Calculated properties

Calculations on Li<sub>2</sub>Si<sub>13</sub>C<sub>13</sub> in No. 156 with DFT-PBEsol yield an energy of formation of -0.2 eV per atom.
Calculations on scandium manganese cobalt silicide (ScMn<sub>3</sub>Co<sub>8</sub>Si<sub>4</sub>) in No. 221 with DFT-PBEsol yield a phonon-limited resistivity at 300 K along the best direction of 23.16 μΩ cm, a mean spin polarisation of a current that phonons alone scatter of 100 %, a size of the mean spin polarisation of a current that phonons alone scatter of 100 % and a largest spin polarisation along any direction of a current that phonons alone scatter of 100 %.
Calculations on titanium niobium gallium hydride (Ti<sub>2</sub>NbGaH) in No. 123 with DFT-PBEsol yield a bulk modulus of 150 GPa.
With DFT (r2SCAN), we obtain for the (11-22) face of hafnium aluminum nitride (Hf<sub>5</sub>Al<sub>3</sub>N) in No. 193 a surface energy of 2.0 J/m².